Calculated properties

Crystal, Symmetry, System, Functional, Result, expt.
hexagonal Lu2Ru3Cd, P63/mmc, -, r²SCAN, "largest atomic magnetic moment 0.78 Bohr magnetons; magnetization 0.00 T; Fermi-level spin polarization magnitude 0.0 %; lowest energy among non-FM spin configurations, referenced to FM -5 meV per magnetic atom", -
tetragonal SrZrO3, P4/mbm, -, HSE, calculated band gap Eg 4.8 eV, -
body-centered tetragonal Li3BN2, -, -, r²SCANh, formation energy from the elements -1.0 eV atom⁻¹, "Li3BN2 (phase not stated): formation enthalpy = -534.5 kJ/mol (298 K, oxide melt solution calorimetry)"
monoclinic C5H7S2Cl, P21/m, -, r²SCAN+D4, formation energy from the elements -0.1 eV atom⁻¹, -
cubic Li2PdGa, F-43m, -, GGA-PBE, calculated band gap Eg 0.0 eV, -
trigonal TlFeMo2O8, P-3m1, -, r²SCAN+U, volume per atom 17 A^3/atom, -
cubic LiWIr2, Fm-3m, -, r²SCAN, "largest atomic magnetic moment 0.30 Bohr magnetons; magnetization 0.15 T; Fermi-level spin polarization magnitude 51 %; lowest energy among non-FM spin configurations, referenced to FM 4.7 meV per magnetic atom", -
half-Heusler MnCoSb, F-43m, -, r²SCAN, "largest atomic magnetic moment 3.68 Bohr magnetons; magnetization 0.73 T; Fermi-level spin polarization magnitude 68 %; lowest energy among non-FM spin configurations, referenced to FM 25.1 meV per magnetic atom", saturation moment per atom = 1.4 μB (C1b)
trigonal Zn3CoO4, P3m1, -, r²SCAN, theoretical density 5.63 g cm⁻³; energy above the lowest-energy combination of other phases 32 meV/atom; crystal binding energy relative to isolated atoms 4.06 eV atom⁻¹, -
orthorhombic CuVF8, P21212, -, r²SCAN+U, "largest atomic magnetic moment 1.15 Bohr magnetons; magnetization 0.00 T; lowest energy among non-FM spin configurations, referenced to FM -118 meV per magnetic atom", -
CdTeO4, I41md, -, r²SCAN+rVV10, volume per atom 13 A^3/atom, -
Li4Pt5O12, P2/m, -, r²SCAN, calculated band gap Eg 1.6 eV, -
BaZn2Bi2, I4/mmm, no spin, r²SCAN, theoretical density 7.74 g cm⁻³; crystal binding energy relative to isolated atoms 2.36 eV atom⁻¹; electronic density of states at the Fermi level N(EF) 0.078 per eV per atom, -
monoclinic LiCrCl2F, C2/c, -, r²SCAN+U, theoretical density 2.71 g cm⁻³; energy above the lowest-energy combination of other phases 102 meV/atom, -
SrRu2Ge2, I4/mmm, -, r²SCAN, total magnetic moment per atom 0.0 μB per atom, -
monoclinic BaB4O7, C2, -, r²SCAN, formation energy from the elements -2.8 eV atom⁻¹, -
Pb2Sb2Te5, P-3m1, -, r²SCAN, volume per atom 35 A^3/atom, -
monoclinic Fe3NiAs4, P21/m, -, r²SCAN, total magnetic moment per atom 0.5 μB per atom, -
orthorhombic Ac2HfSe4S, Pbam, -, HSE, calculated band gap Eg 0.8 eV, -
tetragonal AgAlTe2, I-42d, -, HSE, calculated direct gap Eg^dir 2.09 eV; theoretical density 5.25 g cm⁻³; energy above the lowest-energy combination of other phases -71 meV/atom, "band gap = 2.27 eV (chalcopyrite, 300 K)"
tetragonal CuZn2GaTe4, I-42m, -, HSE, formation energy from the elements -0.5 eV atom⁻¹, -
monoclinic LiAgCrF6, C2, -, r²SCAN+U, theoretical density 4.37 g cm⁻³; electronic density of states at the Fermi level N(EF) 0.065 per eV per atom, -
monoclinic Na3Mn2AuO6, C2/m, -, r²SCAN+U+rVV10, theoretical density 5.60 g cm⁻³, -
orthorhombic SiHF3, Cmm2, -, optB86b-vdW, formation energy from the elements -2.4 eV atom⁻¹, -